First-principles data

- a single W adatom on one layer of pseudomorphic Ti on Ta(110): transition-state theory on PBEsol (remark: not checked against measurements; the program warned about an electronic state; the added element's arrangement is assumed) rate per path of hopping in the easiest direction (25 °C) 790 s⁻¹, rate per path of hopping in the easiest direction (100 °C) 70000 s⁻¹, rate per path of hopping in the easiest direction (250 °C) 1.2e+07 s⁻¹, rate per path of hopping in the easiest direction (400 °C) 2e+08 s⁻¹
- a-SiO2 (4.1 OH/nm²), reaction [C2H3O2]* + Ti(NMe2)4 → NMe2* + [C2H3O2]Ti(NMe2)3 (Ti(NMe2)4 = tetrakis(dimethylamido)titanium) at a full inhibitor layer of acetic acid (bound by AcOH + OH* → C2H3O2* + H2O; 3.4 per nm²), less one molecule per cell,, slab cell with a surface area of 1.45 nm²: optB88-vdW//r²SCAN+rVV10 (remark: not checked against measurements; one patch of a glass that a learned potential made; the separated products may be too high; the slab has a lower form) reaction energy (from the separated reactants to the separated products) -0.41 eV
- 2H polytype of WS2 (P63/mmc) with chlorine replacing 6.25% of the sulfur (2.3×10²¹ dopant atoms per cm³), bulk layered structure, periodically repeated neutral impurities, r2SCAN+rVV10 lattice of the pure host, spin-orbit coupling not included: TASK on r²SCAN+rVV10 geometries (remark: not checked against measurements; its carriers are neither clearly free nor bound) energy of the conduction valley at 0.25 of the way from K to H relative to the band edge (undoped host) 0.022 eV
- W5Si3 (space group I4/mcm), 0.2 at.% excess Si: r²SCAN + dilute-defect thermodynamics (remark: this method missed its lab check on diffusion in compounds; a lower path may exist) effective activation energy at 300 °C of diffusion by the Si antisite-vacancy pair, formation plus migration (along c) 4.12 eV, effective activation energy at 300 °C of diffusion by the W antisite-vacancy pair, formation plus migration (along c) 6.95 eV, effective activation energy at 300 °C of diffusion by the W interstitial, formation plus migration (along c) 8.15 eV
- orthorhombic antipolar polymorph of ZrO2 with Pbca symmetry, coherent with the (001) plane of the polar phase at -2% biaxial strain, in its own most stable orientation: HSE06 on r²SCAN+rVV10 geometries (remark: not checked against measurements) energy relative to the polar Pca21 film -32.7 meV per formula unit
- vapor-phase conversion of PtCl2(CO)2 and AlI3 into PtClI(CO)2 and AlClI2 by exchange of ligands: PW6B95-D3(BJ)//ωB97X-D3(BJ) (remark: not checked against measurements) reaction enthalpy at 298 K -47.5 kJ/mol
- gaseous [NbF5]2, name: niobium pentafluoride dimer: ωB97M-V//ωB97X-D3(BJ) F 2p share of the orbital emptied by vertical ionization 99 %, root-mean-square radius of the orbital emptied by vertical ionization 2.1 Å
- bixbyite diindium trioxide (space group Ia-3), H at an interstitial site next to a N-for-O substitution, minimum-energy configuration at every charge state: DD-r²SCAN (remark: not checked against measurements) relaxation volume (charge 0) 3.4 Å³, slope of the formation energy with tensile biaxial strain in the (001) plane (charge 0, minimum over orientations) -54 meV/%, slope of the formation energy with tensile biaxial strain in the (001) plane (charge 0, maximum over orientations) -19 meV/%, slope of the formation energy with tensile strain under uniaxial stress along [110] (charge 0, minimum over orientations) -20 meV/%, slope of the formation energy with tensile strain under uniaxial stress along [110] (charge 0, maximum over orientations) -1 meV/%